Calculated properties

formula; case; method; remark; total ionisation cross section σ_ion for 8 eV electrons [Å²]; total ionisation cross section σ_ion for 10 eV electrons [Å²]; total ionisation cross section σ_ion for 12 eV electrons [Å²]; total ionisation cross section σ_ion for 15 eV electrons [Å²]; total ionisation cross section σ_ion for 20 eV electrons [Å²]; total ionisation cross section σ_ion for 30 eV electrons [Å²]
gaseous In(tBu)2; name: bis(tert-butyl)indium; binary-encounter-Bethe (BEB) theory on G0W0 levels//ωB97X-D3(BJ); not checked against measurements; 0.410; 1.28; 2.30; 5.33; 11.9; 21.1